Simulation summary

At the transition-state theory on r²SCAN on r²SCAN+rVV10 geometries level, one H2O molecule in non-crystalline SiO2 of normal mass density from a bond-switching simulation (remark: not checked against measurements; the glass is a bond-switching model; uncertain by an order of magnitude or more; a real film may be far more permeable; in some cells a lower path may be missing) shows a log10 of the permeation coefficient in mol/(m·s·Pa) (low-pressure limit, 200 °C, median of 5 cells) of -19.2, a log10 of the permeation coefficient in mol/(m·s·Pa) (low-pressure limit, 400 °C, median of 5 cells) of -18.1 and a log10 of the permeation coefficient in mol/(m·s·Pa) (low-pressure limit, 900 °C, median of 5 cells) of -16.7.